First-principles data

When Mo2Ge3 in I4/mmm, #139 is calculated with GGA-PBEsol (remark: without LO-TO splitting), the highest phonon wavenumber at q = 0 (without LO–TO splitting) is 238 cm-1.
When Y4Hf3ZrPb4 in C2/m, #12 is calculated with PET-OMat-S (machine-learned potential) (remark: without LO-TO splitting), the highest phonon wavenumber at q = 0 (without LO–TO splitting) is 159 cm-1.
We ran r2SCAN meta-GGA on bismuth oxytelluride in I4/mmm, #139 (+0.8% (110) biaxial strain) (remark: without LO-TO splitting) and found that its highest phonon wavenumber at q = 0 (without LO–TO splitting) is 397 cm-1.
When YRuSi in P4/nmm, #129 (in the YFeSi lattice) is calculated with r2SCAN meta-GGA (remark: without LO-TO splitting), the highest phonon wavenumber at q = 0 (without LO–TO splitting) is 391 cm-1.
We ran PET-OMat-S (machine-learned potential) on CaZn5P4 in P-3m1, #164 (remark: without LO-TO splitting) and found that its highest phonon wavenumber at q = 0 (without LO–TO splitting) is 283 cm-1.
We ran SOGGA11 on Ba3PtO4 in I4/mmm (remark: without LO-TO splitting) and found that its highest phonon wavenumber at q = 0 (without LO–TO splitting) is 606 cm-1.
We ran PET-OMat-S (machine-learned potential) on ScMoV4 in F-43m, #216 (remark: without LO-TO splitting) and found that its highest phonon wavenumber at q = 0 (without LO–TO splitting) is 312 cm-1.
When HfW3 in P4/mmm, #123 is calculated with GGA-PBEsol (remark: without LO-TO splitting), the highest phonon wavenumber at q = 0 (without LO–TO splitting) is 211 cm-1.
We ran GGA-PBEsol on L12 FePt3 in Pm-3m, #221 (+1.5% uniaxial strain parallel to [110]) (remark: not the ground state; without LO-TO splitting) and found that its highest phonon wavenumber at q = 0 (without LO–TO splitting) is 193 cm-1.
We ran rigid-ion Morse (force field) on ZrSnO4 in I-4m2, #119 ((001) biaxial strain, ε_∥ = +2.4%, ε_⊥ = 0) (remark: without LO-TO splitting) and found that its highest phonon wavenumber at q = 0 (without LO–TO splitting) is 774 cm-1.
When MgBi4O8 in P-1, #2 (+1% (001) biaxial strain) is calculated with GGA-PBEsol (remark: without LO-TO splitting), the highest phonon wavenumber at q = 0 (without LO–TO splitting) is 521 cm-1.
When AuSnSb in F-43m, #216 is calculated with HSE06 hybrid DFT (remark: without LO-TO splitting), the highest phonon wavenumber at q = 0 (without LO–TO splitting) is 91 cm-1.